When Al2S3 (P61) is measured, the cohesive energy is 4.59 eV per atom (heats of formation). When Al2S3 (hexagonal, P63mc) is measured, the density is 2.37 g/cm³. When aluminum sulfide (P3m1) is calculated with r2SCAN, the density ρ is 2.48 g cm⁻³ and the energy of cohesion is 4.44 eV per atom. When La3SiTe6 (P2/m) is calculated with r2SCAN, the ΔEf is -1.38 eV per atom. We ran r2SCAN on Ba6Au2Pb (Immm) and found that its ΔEf is -0.58 eV per atom. We ran r2SCAN on MnTaO4 (I41md) and found that its largest local moment is 3.32 μB and its volume magnetization μ0M is 0.70 T. We ran r2SCAN+U+rVV10 on TiICl2 (C2/m) and found that its ΔEf is -1.58 eV per atom. When KCr2F6 (P-1) (gap: HSE06, wavelength: 589, thickness: 500) is calculated with an independent-particle absorption spectrum (r2SCAN+U, shifted to HSE06's gap), the theoretical absorption onset relative to the band gap is 0.05 eV, the α(589 nm) is 0.00 per μm, the theoretical maximum solar cell efficiency for a film 500 nm thick is 4.2 %, the RI at 589 nm is 1.51, the birefringence Δn at 589 nm is 0.044 and the reciprocal dispersive power is 22.9. When Ti2CoCu3In2 (Pn-3m) is calculated with r2SCAN, the density ρ is 8.10 g cm⁻³, the E_compound − E_competing phases is 27 meV atom⁻¹, the energy of cohesion is 4.00 eV per atom and the density of states at the Fermi energy is 0.49 per eV per atom. When LaFeSn (C2/m) (ISPIN = 1) is calculated with r2SCAN, the mean atomic volume is 23.8 A^3/atom. We ran r2SCAN on SrEuRu4Ge4 (P4/mmm) and found that its shear modulus is 59 GPa and its Young's modulus (Y) is 146 GPa. We ran a learned potential on MnCoPtAl (F-43m) (pair: Co Pt) and found that its minimum MLIP antisite pair formation energy (cells relaxed with the MLIP, not with DFT) is 0.32 eV and its machine-learned potential energy difference, lowest competing ordering minus the given structure, in cells relaxed by that potential and not by DFT (smallest cells, or any size if clearly below that structure) is 14 meV atom⁻¹. We ran r2SCAN on Ni2Ge (Pnma) and found that its mean atomic volume is 11.6 A^3/atom. When UFeSi2 (P21/m) is calculated with r2SCAN, the mean atomic volume is 16.1 A^3/atom. We ran GW (G₀W₀@r2SCAN) on CaZn(CO3)2 (R-3) and found that its theoretical band gap Eg is 7.53 eV. When LiYbH3 (Pm-3m) is calculated with PBE, the net magnetization is 0.00 μB per atom. When LiFe3O6 (R3) is calculated with r2SCAN, the largest local moment is 3.69 μB, the volume magnetization μ0M is 0.37 T and the energy advantage of parallel spin alignment over the best alternative arrangement is -289 meV per magnetic atom. When Cs2Nb3Tc3S6 (Pm) is calculated with PBEsol, Reuss's bound at 300 K, the BR (300 K, PBEsol) is 21 GPa.